Simulation summary

Zr₃TiC₂Sn₂ [P3m1, trigonal], +2.4% uniaxial strain along [11-20] by r2SCAN → near-Fermi-level density of states (DOS, window half-width ≈ 0.2 eV) 0.409 states/eV per atom, energy relative to the unstrained structure 5.852 meV/atom, uniaxial stress (+ tensile, − compressive) 4.593 GPa
intermetallic AlMo₈ [I4/mmm, tetragonal] by SG4 → near-Fermi-level density of states (DOS, window half-width ≈ 0.2 eV) 0.547 states/eV per atom
Ag2CuSiO4 [I-4] by r2SCAN → near-Fermi-level density of states (DOS, window half-width ≈ 0.2 eV) 0.579 states/eV per atom, spin polarization ratio near the Fermi energy -99.14 %, maximum atom-resolved spin moment 0.573 μ_B
sodium copper bromide Na₂CuBr₄ [Cmmm, orthorhombic] by PBEsol+SOC → near-Fermi-level density of states (DOS, window half-width ≈ 0.2 eV) 0.506 states/eV per atom, maximum atom-resolved spin moment 0.441 μ_B, largest orbital moment magnitude on any atom 0.031 μ_B
FeB-type MnB [Pnma], +0.75% biaxial strain in the (010) plane by r²SCAN-L → near-Fermi-level density of states (DOS, window half-width ≈ 0.2 eV) 0.352 states/eV per atom, spin polarization ratio near the Fermi energy 21.36 %, maximum atom-resolved spin moment 2.150 μ_B
lithium ytterbium rhodium antimonide LiYbRhSb [F4̄3m, cubic] by r²SCAN+rVV10 (remark: 4f moments left out) → near-Fermi-level density of states (DOS, window half-width ≈ 0.2 eV) 0.573 states/eV per atom, average v_F 4.452 10⁵ m/s, maximum atom-resolved spin moment 0.000 μ_B
cuprous oxide [P4₂/mnm, tetragonal] by HSE06 → near-Fermi-level density of states (DOS, window half-width ≈ 0.2 eV) 0.017 states/eV per atom
Cr8Co [I4/mmm] by MS0 → near-Fermi-level density of states (DOS, window half-width ≈ 0.2 eV) 0.782 states/eV per atom, spin polarization ratio near the Fermi energy 5.67 %, maximum atom-resolved spin moment 1.502 μ_B
Ti₄InCN₂ [P6̄m2, hexagonal] by r2SCAN → near-Fermi-level density of states (DOS, window half-width ≈ 0.2 eV) 0.440 states/eV per atom
intermetallic BaNiSn₂ [Cmcm, orthorhombic] by HISS → near-Fermi-level density of states (DOS, window half-width ≈ 0.2 eV) 0.413 states/eV per atom
intermetallic Y₃Pd₂Mg [P4/mmm, tetragonal] by r2SCAN → near-Fermi-level density of states (DOS, window half-width ≈ 0.2 eV) 0.648 states/eV per atom
intermetallic Zr₂PdLi₃Al₂ [P3m1, trigonal], on the lattice of Zr2PdCu3Al2 by r2SCAN → near-Fermi-level density of states (DOS, window half-width ≈ 0.2 eV) 0.632 states/eV per atom